We ran HSE06@PBE on the (001) facet of barium hafnium oxide (Ba2HfO4) (space group No. 139) (20.4 Å thick film) and found that its calculated energy band gap is 4.08 eV. When the (010) facet of In2AlP2Sb (space group No. 44) (10.6 Å thick film) is calculated with PBE, the calculated energy band gap is 0.39 eV. We ran MS2 on the (100) surface of Ga2AlAs2Sb (space group I-4m2) (4.2 Å film) and found that its calculated energy band gap is 1.19 eV. When the (100) facet of La-Pd-Ga compound LaPdGa3 (space group No. 119) (8.5 Å thick film) is calculated with PBE, the calculated energy band gap is 0.00 eV.